hexagonal pentaniobium trisilicide, Ga(Si), 1 in 12 by GGA-PBEsol -> substitution energy 0.9 eV
tetragonal AgAlTe2 (silver aluminium telluride) in No. 122, Sn(Ag), 1 in 8 by GGA-PBEsol -> substitution energy 1.9 eV
CuAlSTe in I212121, Ge substituting for Al, 1 in 8 by vdW-DF-cx (remark: doubtful: it includes the strain energy of another functional's geometry) -> substitution energy 1.9 eV
PbSe2 in I4/mcm, Mn substituting for Pb, 1 in 8 by SevenNet-0 (machine-learned potential) -> substitution energy 0.8 eV
tetragonal HfZr2NbN4 in No. 123, Ti(Zr), 1 in 8 by r²SCAN -> substitution energy 0.2 eV
tetragonal Sc2InS4 in No. 141, O(S), 1 in 16 by MACE-MPA-0 (machine-learned potential) -> substitution energy -2.7 eV
orthorhombic ordered Mg0.5Zn0.5O in No. 51, Hg(Zn) (site 1 of 2), 1 in 8 by MS2 (remark: doubtful: it includes the strain energy of another functional's geometry) -> substitution energy 3.6 eV
orthorhombic YPd4Au3 in No. 51, Fe(Pd) (site 1 of 2), 1 in 16 by HSE (remark: doubtful: it includes the strain energy of another functional's geometry) -> substitution energy 0.8 eV